Simulation summary

* S<sub>4</sub>Ta<sub>3</sub> (space group P6<sub>3</sub>/m, No. 176), (10-10) surface: BEEF-vdW, on RPBE's structures energy of adsorption E<sub>ad</sub> of hydrogen at the BEEF-vdW level -1.06 eV, BEEF-vdW adsorption energy of CO -2.26 eV, difference in adsorption energies (H minus CO) at the BEEF-vdW level 1.20 eV
* LiPd<sub>6</sub>Zr (space group P4/mmm, No. 123), (201) surface: BEEF-vdW, on RPBE's structures energy of adsorption E<sub>ad</sub> of hydrogen at the BEEF-vdW level -0.46 eV, energy of adsorption E<sub>ad</sub> of sulfur at the BEEF-vdW level -1.66 eV, hydrogen adsorption energy minus sulfur adsorption energy with the BEEF-vdW functional 1.20 eV
* Hf2Ti2N3 (space group C2/m), (31-1) surface: BEEF-vdW, on RPBE's structures energy of adsorption E<sub>ad</sub> of hydrogen at the BEEF-vdW level -0.65 eV
* AgCuSnTe<sub>3</sub> (space group P2<sub>1</sub>/m, No. 11), (001) surface: BEEF-vdW, on RPBE's structures (remark: relaxed again to a volume 11% larger than its try's) energy of adsorption E<sub>ad</sub> of hydrogen at the BEEF-vdW level 0.33 eV
* IrRu<sub>5</sub> (space group P-62m, No. 189), (0001) surface: BEEF-vdW, on RPBE's structures energy of adsorption E<sub>ad</sub> of hydrogen at the BEEF-vdW level -0.47 eV, energy of adsorption E<sub>ad</sub> of sulfur at the BEEF-vdW level -2.58 eV, hydrogen adsorption energy minus sulfur adsorption energy with the BEEF-vdW functional 2.11 eV
* AlMgSi (space group Pnma, No. 62), (001) surface: BEEF-vdW, on RPBE's structures energy of adsorption E<sub>ad</sub> of hydrogen at the BEEF-vdW level -0.17 eV, BEEF-vdW adsorption energy of CO -0.50 eV, difference in adsorption energies (H minus CO) at the BEEF-vdW level 0.32 eV
* AlHf<sub>2</sub>Si (space group Amm2, No. 38), (111) surface: BEEF-vdW, on RPBE's structures energy of adsorption E<sub>ad</sub> of hydrogen at the BEEF-vdW level -0.68 eV
* CrB-type niobium monoboride, (010) surface: BEEF-vdW, on RPBE's structures energy of adsorption E<sub>ad</sub> of hydrogen at the BEEF-vdW level -0.82 eV, BEEF-vdW adsorption energy of CO -3.15 eV, difference in adsorption energies (H minus CO) at the BEEF-vdW level 2.33 eV
* MgSnSr (space group Pnma, No. 62), (100) surface, slab: large: BEEF-vdW, on RPBE's structures energy of adsorption E<sub>ad</sub> of hydrogen at the BEEF-vdW level -0.23 eV
* Au<sub>2</sub>HgTh<sub>2</sub> (space group P4/mbm, No. 127), (201) surface: BEEF-vdW, on RPBE's structures energy of adsorption E<sub>ad</sub> of hydrogen at the BEEF-vdW level -0.62 eV, BEEF-vdW adsorption energy of CO -1.81 eV, difference in adsorption energies (H minus CO) at the BEEF-vdW level 1.19 eV
* AlCr<sub>4</sub> (space group I4/m, No. 87), (121) surface: BEEF-vdW, on RPBE's structures energy of adsorption E<sub>ad</sub> of hydrogen at the BEEF-vdW level -0.76 eV, energy of adsorption E<sub>ad</sub> of nitrogen at the BEEF-vdW level -1.46 eV, hydrogen adsorption energy minus nitrogen adsorption energy with the BEEF-vdW functional 0.69 eV
* Co2Ir (space group Cmcm), (001) surface, slab: large: BEEF-vdW, on RPBE's structures energy of adsorption E<sub>ad</sub> of hydrogen at the BEEF-vdW level -0.34 eV
* Hf5N4 (space group I4/m), (001) surface: BEEF-vdW, on RPBE's structures energy of adsorption E<sub>ad</sub> of hydrogen at the BEEF-vdW level -0.44 eV
* Ni3Si2 (space group Cmcm), (100) surface: BEEF-vdW, on RPBE's structures energy of adsorption E<sub>ad</sub> of hydrogen at the BEEF-vdW level -0.47 eV, energy of adsorption E<sub>ad</sub> of sulfur at the BEEF-vdW level -1.78 eV, hydrogen adsorption energy minus sulfur adsorption energy with the BEEF-vdW functional 1.31 eV
* nickel orthoborate kotoite, (011) surface: BEEF-vdW, on RPBE's structures energy of adsorption E<sub>ad</sub> of hydrogen at the BEEF-vdW level 0.23 eV
* Nb<sub>5</sub>Se<sub>4</sub> (space group I4/m, No. 87), (110) surface: BEEF-vdW, on RPBE's structures energy of adsorption E<sub>ad</sub> of hydrogen at the BEEF-vdW level 0.24 eV, energy of adsorption E<sub>ad</sub> of nitrogen at the BEEF-vdW level 0.16 eV, hydrogen adsorption energy minus nitrogen adsorption energy with the BEEF-vdW functional 0.08 eV
* Cu<sub>2</sub>Ir (space group P-3m1, No. 164), (0001) surface, slab: large: BEEF-vdW, on RPBE's structures energy of adsorption E<sub>ad</sub> of hydrogen at the BEEF-vdW level -0.29 eV, BEEF-vdW adsorption energy of CO -1.74 eV, difference in adsorption energies (H minus CO) at the BEEF-vdW level 1.45 eV
* C15 HfW<sub>2</sub> (space group Fd-3m, No. 227), (311) surface: BEEF-vdW, on RPBE's structures energy of adsorption E<sub>ad</sub> of hydrogen at the BEEF-vdW level -0.98 eV
* Mo2Co3Si (space group P63/mmc), (0001) surface: BEEF-vdW, on RPBE's structures energy of adsorption E<sub>ad</sub> of hydrogen at the BEEF-vdW level -0.48 eV, energy of adsorption E<sub>ad</sub> of chlorine at the BEEF-vdW level -1.60 eV, hydrogen adsorption energy minus chlorine adsorption energy with the BEEF-vdW functional 1.12 eV
* Zr5Pb3Te (space group P63/mcm), (0001) surface: BEEF-vdW, on RPBE's structures energy of adsorption E<sub>ad</sub> of hydrogen at the BEEF-vdW level -0.86 eV
* CN<sub>2</sub>Ti<sub>3</sub> (space group Immm, No. 71), (010) surface: BEEF-vdW, on RPBE's structures energy of adsorption E<sub>ad</sub> of hydrogen at the BEEF-vdW level 0.22 eV